Fe5Ir (P4/mmm), (101) surface, 10.7 Å film / r2SCAN meta-GGA / work function 4.10 eV
HfCu2In (110) surface (Fm-3m), thickness t = 4.5 Å / HSE06 hybrid DFT / work function 4.00 eV
MgSc2N (P63/mmc), (10-10) surface, 13.9 Å film / BLYP / density of states within about 0.2 eV of the Fermi level 0.990 states/eV per atom
Pt2SSe2Te (Pm), P atom occupying a Te lattice site (site 2 of 2), 1 out of 4 / r2SCAN+D3(BJ) / density of states within about 0.4 eV of the Fermi level 0.199 states/eV per atom
Pt3Cu7 (010) surface (C2/m), thickness t = 7.5 Å / DFT (PBEsol) / density of states within about 0.2 eV of the Fermi level 0.482 states/eV per atom
Ag8Sn (001) surface (I4/mmm), thickness t = 4.1 Å / HISS (remark: doubtful) / density of states within about 0.2 eV of the Fermi level 0.302 states/eV per atom
Ti2Fe2Co7Au (Pm), large pair separation / PET-OMat-S (machine-learned potential) / interaction energy of the pair (negative for attraction) -0.070 eV
Sr2MgH6 (P-3m1) / DFT-LDA / formation energy -0.61 eV/atom
CaMnOS (100) surface (Cmc2_1), thickness t = 5.6 Å / HSE06 hybrid DFT (remark: not the ground state) / computed band gap 2.23 eV
RuSn2 (I4/mcm), Ca atom occupying a Sn lattice site, 1 out of 16 / r2SCAN meta-GGA / substitution energy -0.71 eV
Nb5Se4 (I4/m), Co substituting for Nb (12-fold site), 1 in 15 / r2SCAN meta-GGA / substitution energy 1.15 eV
Rh5InAl4 (P4/mmm) / DFT (PBEsol) / lowest optical phonon at the zone centre (negative if imaginary) 67.33 cm⁻¹
La2Sc, slab model of the (110) surface, ca. 10 Å thick, outermost lanthanum exchanged for yttrium / HISS / work function 2.75 eV
Ca4PtAu (P4/mmm), (101) surface, 16.2 Å film / DFT-LDA / density of states within about 0.2 eV of the Fermi level 0.412 states/eV per atom
GaAl4As4Sb (Cm) / r2SCAN meta-GGA / hole mass (harmonic mean over directions) 0.275 m_e
BaZn2GeSi (I4mm) / TM / density of states within about 0.4 eV of the Fermi level 0.192 states/eV per atom